Simulation summary

Within DFT-HSE06, substitutional nitrogen on the oxygen site paired with substitutional nitrogen on the oxygen site in A-type La2O3 (remark: a level of N_O–N_O may be missing) is found to have a binding energy (positive = bound) for Fermi energy at mid-gap of 1.29 eV, a binding energy (positive = bound) for Fermi energy at the conduction band edge of -0.14 eV and a binding energy (positive = bound) for neutral defects of 0.98 eV. Within DFT-HSE06, a nitrogen antisite on the boron site paired with a nitrogen antisite on the boron site in h-BN is found to have a binding energy (positive = bound) for Fermi energy at mid-gap of 0.08 eV and a binding energy (positive = bound) for neutral defects of 0.08 eV. Within DFT-HSE06, substitutional indium on the hafnium site paired with substitutional lutetium on the hafnium site in monoclinic HfO2 (space group P21/c) is found to have a binding energy (positive = bound) for (In_Hf–Lu_Hf)^{2-} from In_Hf^{-} + Lu_Hf^{-} of -0.16 eV. Within DFT-HSE06, Sb on Si's site next to interstitial Si in diamond cubic Si (space group Fd-3m) is found to have a binding energy (positive = bound) for (Sb_Si–Si_i)^{3+} from Sb_Si^{+} + Si_i^{2+} of -0.71 eV, a binding energy (positive = bound) for (Sb_Si–Si_i)^{2+} from Sb_Si^{+} + Si_i^{+} of -0.29 eV and a binding energy (positive = bound) for (Sb_Si–Si_i)^{0} from Sb_Si^{+} + Si_i^{-} of 0.27 eV.